CuF3 (space group C2/m), -2.4% biaxial strain in the (001) plane, other dimensions held
functional: LDA+U
magnetic moment per atom: 0.50 μB per atom

MgMnPt4Au2N2 (space group I4/mmm)
functional: AM05
remark: not the ground state
magnetic moment per atom: 0.36 μB per atom

NiFe2ZnN (space group P4/mmm)
functional: HSE06
magnetic moment per atom: 1.07 μB per atom

YCrO3 (space group R-3c), on the lattice of LaCrO3
functional: SCAN+rVV10
magnetic moment per atom: 0.60 μB per atom